Computed values

gas-phase conversion of Ti(CH3)Cl3 to Ti(OOH)Cl3 via protonolysis by H2O2 with release of CH4
functional: CCSD(T)//ωB97X-D3(BJ)
remark: the same calculation in ωB97M-V missed its lab check on activation energies; its basis overbinds saddles with such heavy atoms, so the barrier is probably too low
H(TS) − H(separated reactants) at 298 K on the singlet (S = 0) surface: 24.5 kJ/mol

gas-phase conversion of W(OH)F5 to W(OH)2F4 via protonolysis by H2O with release of HF
functional: PBE0-D3(BJ)//ωB97X-D3(BJ)
remark: the same calculation in ωB97M-V missed its lab check on activation energies
H(TS) − H(separated reactants) at 298 K on the singlet (S = 0) surface: 58.2 kJ/mol

abstraction reaction RhH(CO)4 + Cl → Rh(CO)4 + HCl in the gas phase
functional: ωB97M-V//ωB97X-D3(BJ)
remark: this method missed its lab check on activation energies
activation enthalpy ΔH‡ at 298 K for the doublet pathway from isolated reactants: -69.3 kJ/mol

the gas-phase abstraction Ni(tmeda)Cl2 + F → Ni(CH3N(CH3)CH2CHN(CH3)CH3)Cl2 + HF, tmeda: tetramethylethylenediamine
functional: ωB97M-V//ωB97X-D3(BJ)
remark: this method missed its lab check on activation energies; spin-contaminated; part of the path wasn't followed, so the barrier may be higher
activation enthalpy ΔH‡ at 298 K for the doublet pathway from isolated reactants: -100.2 kJ/mol

gas-phase metathesis of ReCl5 with SiH3N(CH3)2 to form Re(N(CH3)2)Cl4 and SiH3Cl
functional: PW6B95-D3(BJ)//ωB97X-D3(BJ)
remark: not checked against measurements; strong spin-orbit coupling is left out
activation enthalpy at 298 K relative to the separated reactants on the triplet surface: -13.6 kJ/mol

gas-phase conversion of Mo(CH2CHCH2)4 to Mo(CH2CHCH2)3(CH3O) via protonolysis by CH3OH with release of CH3CHCH2
functional: PW6B95-D3(BJ)//ωB97X-D3(BJ)
remark: the same calculation in ωB97M-V missed its lab check on activation energies
H(TS) − H(separated reactants) at 298 K on the singlet (S = 0) surface: 68.6 kJ/mol

the gas-phase ligand exchange Co(CH2CHCH2)(CO)3 + SiH2I2 → CoI(CO)3 + SiH2ICH2CHCH2
functional: r2SCAN-D4//ωB97X-D3(BJ)
remark: not checked against measurements
activation enthalpy at 298 K relative to the separated reactants on the triplet surface: 172.2 kJ/mol

gas-phase reaction CoCp(CO) + Si(OOH)(OSiH3)3 → CoH(OOSi(OSiH3)3)Cp(CO), second reactant: a molecular model of a hydroperoxide; surface modeled: silica
functional: r2SCAN-D4//ωB97X-D3(BJ)
remark: not checked against measurements
H(TS) − H(separated reactants) at 298 K on the singlet (S = 0) surface: 4.1 kJ/mol

vapor-phase ligand metathesis of SiH3N(CH3)2 with SiF4 giving SiH2FN(CH3)2 and SiHF3
functional: PW6B95-D3(BJ)//ωB97X-D3(BJ)
remark: not checked against measurements
H(TS) − H(separated reactants) at 298 K on the singlet (S = 0) surface: 120.0 kJ/mol

vapor-phase ligand metathesis of SnH3(CH3) with BH3 giving SnH4 and BH2CH3
functional: ωB97M-V//ωB97X-D3(BJ)
remark: not checked against measurements
H(TS) − H(separated reactants) at 298 K on the singlet (S = 0) surface: 35.7 kJ/mol

gas-phase ligand exchange Rh(Me-amd)(CO)2 + Zn(C2H5)2 → Rh(C2H5)(CO)2 + Zn(Me-amd)(C2H5), Me-amd: N,N'-dimethylacetamidinate
functional: PW6B95-D3(BJ)//ωB97X-D3(BJ)
remark: not checked against measurements; the saddle lies below the separated products
H(TS) − H(separated reactants) at 298 K on the singlet (S = 0) surface: -2.1 kJ/mol

gas-phase conversion of Pt(CH2CHCH2)2 to Pt(CH2CHCH2)Br via protonolysis by HBr with release of CH3CHCH2
functional: ωB97M-V//ωB97X-D3(BJ)
remark: this method missed its lab check on activation energies
H(TS) − H(separated reactants) at 298 K on the singlet (S = 0) surface: 57.1 kJ/mol

gas-phase conversion of RuO(OH)2F2 to RuO(OH)3F via protonolysis by H2O with release of HF
functional: CCSD(T)//ωB97X-D3(BJ)
remark: the same calculation in ωB97M-V missed its lab check on activation energies; its basis overbinds saddles with such heavy atoms, so the barrier is probably too low
H(TS) − H(separated reactants) at 298 K on the singlet (S = 0) surface: 12.0 kJ/mol

abstraction reaction Zn(C2H5)2 + O → Zn(C2H4)(C2H5) + OH in the gas phase
functional: CCSD(T)//ωB97X-D3(BJ)
remark: the same calculation in ωB97M-V missed its lab check on activation energies; the saddle lies below the separated products; its basis overbinds saddles with such heavy atoms, so the barrier is probably too low
activation enthalpy at 298 K relative to the separated reactants on the triplet surface: -91.0 kJ/mol

gas-phase conversion of SiF(OH)3 to Si(OH)4 via protonolysis by H2O with release of HF
functional: PBE0-D3(BJ)//ωB97X-D3(BJ)
remark: the same calculation in ωB97M-V missed its lab check on activation energies
H(TS) − H(separated reactants) at 298 K on the singlet (S = 0) surface: 88.1 kJ/mol